According to r2SCAN and r2SCAN+rVV10, trigonal zirconium molybdenum oxide ZrMo2O8 (space group #164) has a static dielectric constant of 12.

At the r2SCAN and r2SCAN+rVV10 level, tetragonal potassium lead bromide KPb2Br5 (space group #140) shows a static dielectric constant of 28.

At the r²SCAN level, monoclinic ThTe2O6 (space group #14) shows a static dielectric constant of 13.

According to r²SCAN, orthorhombic strontium niobium oxide Sr2Nb2O7 (space group #36) has a static dielectric constant of 49. In experiments on it, the static permittivity is 42 (at 100 kHz).

At the r²SCAN level, LaNbO3(TeO3) (space group P-1) shows a static dielectric constant of 18.

According to r2SCAN and r2SCAN+rVV10, SrGa2Se4 (space group Cccm) has a static dielectric constant of 10.

According to r²SCAN, ilmenite-type ZnTiO3 (space group R-3) has a static dielectric constant of 24. When it is measured, the static permittivity is 19 (microwave dielectric resonator).

According to r2SCAN+U and HSE06, monoclinic Li2MnS2O8 (space group #14) has a static dielectric constant of 6.

At the r2SCAN+U and HSE06 level, orthorhombic Rb2CrCl5·H2O (space group #62) shows a static dielectric constant of 5.

At the r²SCAN level, NaSiBO4 (space group P63) shows a static dielectric constant of 6.

At the r2SCAN and r2SCAN+rVV10 level, Sc2Te3 (space group R-3) shows a static dielectric constant of 23.

At the r²SCAN level, trigonal sodium platinum fluoride Na2PtF6 (space group #150) shows a static dielectric constant of 5.

According to r2SCAN+U and HSE06, orthorhombic palladium chromium oxide PdCrO4 (space group #65) has a static dielectric constant of 20.

According to r2SCAN+U and HSE06, Sr2NiUO6 (space group P21/c) has a static dielectric constant of 14.

At the r²SCAN level, Ca2TaN3 (space group Cmc21) shows a static dielectric constant of 10.

According to r2SCAN and r2SCAN+rVV10, tetragonal In2Ba4Te2S5 (space group #127) has a static dielectric constant of 13.

At the r2SCAN+U and HSE06 level, La2FeSbO7 (space group Imma) shows a static dielectric constant of 22.

According to r2SCAN and PBEsol+U, cubic intermetallic Na10EuSn12 (space group #217) has a static dielectric constant of 20.

At the r2SCAN and HSE06 level, monoclinic calcium lanthanum ruthenium oxide Ca2LaRuO6 (space group #7) shows a static dielectric constant of 21.

According to r2SCAN and r2SCAN+rVV10, orthorhombic C5H9N2O8Y (space group #20) has a static dielectric constant of 6.

At the r²SCAN level, rhombohedral ScZn2SbO6 (space group #146) shows a static dielectric constant of 18.

According to r2SCAN+U and PBEsol+U, NiGa2O4 (space group P4122) has a static dielectric constant of 10.

According to r2SCAN and HSE06, Gd3CdAlS7 (space group P63) has a static dielectric constant of 17.

According to r²SCAN, delafossite ScCuO2 (space group #166) has a static dielectric constant of 12.

At the r²SCAN level, rhombohedral zinc oxide ZnO (space group #160) shows a static dielectric constant of 9. Experiment gives ZnO (P63mc) a static permittivity of 8.75.

According to r2SCAN+U and HSE06, melilite-type CoBa2Si2O7 has a static dielectric constant of 8.

According to r2SCAN and r2SCAN+rVV10, orthorhombic GeS2 has a static dielectric constant of 7.

According to r2SCAN and r2SCAN+rVV10, Mg3HgSe4 (space group Pmn21) has a static dielectric constant of 9.

At the r2SCAN and r2SCAN+rVV10 level, cotunnite (PbCl2) (space group Pnma) shows a static dielectric constant of 32. Measurements on it find a static permittivity of 33.5 (293 K, at 500 kHz).

At the r²SCAN level, orthorhombic cadmium platinum oxide CdPt3O6 (space group #65) shows a static dielectric constant of 15.

At the r2SCAN+rVV10 and HSE06 level, triclinic AgC2S2O6F6 (space group #2) shows a static dielectric constant of 4.

According to r2SCAN and r2SCAN+rVV10, tetragonal Mg4TeSe2S (space group #115) has a static dielectric constant of 7.